Within DFT (LDA), trigonal InSrO6I [P312] (lattice fixed to that of RaInO6I) is found to have a ⟨ε∞⟩ of 3.309 and a long-wavelength index of refraction (isotropic average) of 1.819.
rhombohedral Sn2Ni3Ag2 [R-3m] was studied in r2SCAN+rVV10, where its formation energy from the elements equals -0.02 eV atom⁻¹.
orthorhombic AlGa2Mn3 [Cmmm] (+1.5% shear, axes [010] and [001]) was studied in DFT-r2SCAN, where its softest optical mode frequency at q = 0 (negative if unstable) equals 158.8 cm⁻¹.
Within OFR2, tetragonal NbHfTi2C4 [P4mm] is found to have a formation energy from the elements of -0.97 eV atom⁻¹.
trigonal Al2In4PN5 [P3m1] was studied in r2SCAN+rVV10, where its cell volume per atom equals 15.1 Å^3/atom.
tetragonal WV7 [I4/mmm] was studied in DFT-HSE06, where its cell volume per atom equals 13.4 Å^3/atom.
Within DFT-HSE06, PbSnSeTe [P21/m] is found to have an average distance from Se to its 6 nearest neighbors of 3.069 Å.
trigonal Li2CaAs2 [P-3m1] was studied in BEEF-vdW, where its near-Fermi-level density of states (DOS, window half-width ≈ 0.2 eV) equals 0.662 states/eV per atom.